DFT results

With HSE06-D3(BJ)//r²SCAN+rVV10, we obtain for the reaction [C4H7O2]* + Hf(NMe2)4 → NMe2* + [C4H7O2]Hf(NMe2)3* (Hf(NMe2)4 = tetrakis(dimethylamido)hafnium) at a full inhibitor layer of butanoic acid (bound by nPrCOOH + OH* → C4H7O2* + H2O; 5.0 per nm²) on amorphous HfO2 with 6.7 OH/nm² (1.19 nm² periodic slab model) (remark: not checked against measurements; from a constrained structure, not a true saddle; one patch of a glass that a learned potential made) an apparent activation energy relative to the separated reactants of 2.80 eV and an activation barrier from the adsorbed state of 3.52 eV.
Calculations on the reaction [C4H7O]* + MoF6 → F* + [C4H7O]MoF5* at a full inhibitor layer of butanal (bound by butanal → C4H7O* + ½ H2; 4.0 per nm²) on pristine W(110) (1.48 nm² periodic slab model) with rev-vdW-DF2//r²SCAN+rVV10 (remark: not checked against measurements; the top may be a constrained point on the way into the layer) yield an apparent activation energy relative to the separated reactants of -0.13 eV.
Calculations on the reaction O-H* + NiCp2 → O-Ni(C5H5)* + CpH (NiCp2 = bis(cyclopentadienyl)nickel) at a full inhibitor layer of (dimethylamino)trimethylsilane (bound by SiMe3(NMe2) + H* → SiC3H9* + C2H7N; 2.8 per nm²), less one molecule per cell, on amorphous SiO2 with 4.1 OH/nm² (1.45 nm² periodic slab model) with HSE06-D3(BJ)//r²SCAN+rVV10 (remark: not checked against measurements; one patch of a glass that a learned potential made; the slab has a lower form) yield an apparent activation energy relative to the separated reactants of 0.68 eV, an activation barrier from the adsorbed state of 1.44 eV, an inhibitor-induced shift in transition-state energy (inhibited minus uninhibited surface, each at its best site) of 0.54 eV, a ΔEr for forming the adsorbed products from the non-interacting reactants of 0.23 eV and a reaction energy from the separated reactants to the separated products of 0.63 eV.
With r²SCAN+rVV10, we obtain for the reaction CCTBA → Co2(CO)6* + C6H10* (CCTBA = dicobalt hexacarbonyl tert-butylacetylene) at a full inhibitor layer of aniline (bound by aniline → C6H6N* + ½ H2; 4.5 per nm²), less one molecule per cell, on clean TiN(100) (1.78 nm² periodic slab model) (remark: not checked against measurements; from a constrained structure, not a true saddle; its electronic state is in doubt; the inhibitors move aside, over an unknown barrier) an apparent activation energy relative to the separated reactants of 4.29 eV and an activation barrier from the adsorbed state of 5.15 eV.
With rev-vdW-DF2//r²SCAN+rVV10, we obtain for the reaction Ru(EtCp)2 → C14H17Ru* + H* (by C-H scission; Ru(EtCp)2 = bis(ethylcyclopentadienyl)ruthenium) at a full inhibitor layer of butanoic acid (bound by nPrCOOH → C4H7O2* + ½ H2; 6.1 per nm²) on pristine Cu(111) (1.48 nm² periodic slab model) (remark: not checked against measurements; a surface atom is drawn up, over an unknown barrier; from a constrained structure, not a true saddle) an apparent activation energy relative to the separated reactants of 3.70 eV, an activation barrier from the adsorbed state of 4.14 eV and an inhibitor-induced shift in transition-state energy (inhibited minus uninhibited surface, each at its best site) of 3.36 eV.
With r²SCAN+rVV10, we obtain for the reaction [C4H9O3Si]H* + RuO4 → [C4H9O3Si]RuO3(OH)* at a full inhibitor layer of butyltrihydroxysilane (bound by Si(nBu)(OH)3 → SiC4H11O3* + ½ H2; 5.1 per nm²), less one molecule per cell, on bare Ru(0001) (1.57 nm² cell) (remark: not checked against measurements; the reference layer relaxed to a lower form; the top may be a constrained point on the way into the layer) an apparent activation energy relative to the separated reactants of -2.74 eV.